According to HSE06, on the structure from r²SCAN, of the electrons alone, at long wavelengths, LiTa(BO₃)₂ in R-3 has a HSE06 birefringence of 0.202 and a refractive index n (HSE06) of 1.837.
At the HSE06, on the structure from r²SCAN+rVV10, of the electrons alone, at long wavelengths level, orthorhombic CaCl₂ in Pnnm shows a HSE06 birefringence of 0.022 and a refractive index n (HSE06) of 1.627. In the lab, it shows a refractive index of 1.52 (at 589 nm, 298 K).
At the HSE06, on the structure from r²SCAN, of the electrons alone, at long wavelengths level, TlC₂O₂ in C2/m shows a HSE06 birefringence of 0.482 and a refractive index n (HSE06) of 1.926.
According to HSE06, on the structure from r²SCAN, of the electrons alone, at long wavelengths, BiTaNF₅ in P2₁/m has a HSE06 birefringence of 0.527 and a refractive index n (HSE06) of 1.955.
According to HSE06, on the structure from r²SCAN+rVV10, of the electrons alone, at long wavelengths, ZnB₂O₄ in Ibam has a HSE06 birefringence of 0.067 and a refractive index n (HSE06) of 1.668. Experimentally, ZnB2O4 (phase not stated) has a refractive index of 1.673 (at 589 nm, greatest principal value).
According to HSE06, on the structure from r²SCAN, of the electrons alone, at long wavelengths, hexagonal beta-CuSCN has a HSE06 birefringence of 0.468 and a refractive index n (HSE06) of 2.004.
At the HSE06, on the structure from r²SCAN, of the electrons alone, at long wavelengths level, NaSbBr₂F₂ in C2/c shows a HSE06 birefringence of 0.348 and a refractive index n (HSE06) of 1.865.
At the HSE06, on the structure from r²SCAN, of the electrons alone, at long wavelengths level, monoclinic ScOF in P21/c shows a HSE06 birefringence of 0.155 and a refractive index n (HSE06) of 1.806.
According to HSE06, on the structure from r²SCAN+rVV10, of the electrons alone, at long wavelengths, Na₂BrCl₅ in C2/m has a HSE06 birefringence of 0.821 and a refractive index n (HSE06) of 1.797.
According to HSE06, on the structure from r²SCAN+rVV10, of the electrons alone, at long wavelengths, Ba₂ZnO₂Br₂ in C2/m has a HSE06 birefringence of 0.048 and a refractive index n (HSE06) of 1.861.
At the HSE06, on the structure from r²SCAN, of the electrons alone, at long wavelengths level, HT-CuCN shows a HSE06 birefringence of 0.492 and a refractive index n (HSE06) of 1.812. As measured, CuCN (phase not stated) has a refractive index of 1.73 (at 589 nm, least principal value).
At the HSE06, on the structure from r²SCAN+rVV10, of the electrons alone, at long wavelengths level, Au₂Se in R-3m shows a HSE06 birefringence of 0.029 and a refractive index n (HSE06) of 2.782.
At the HSE06, on the structure from r²SCAN+rVV10, of the electrons alone, at long wavelengths level, LiZnSb in F-43m shows a HSE06 birefringence of 0.000 and a refractive index n (HSE06) of 3.402.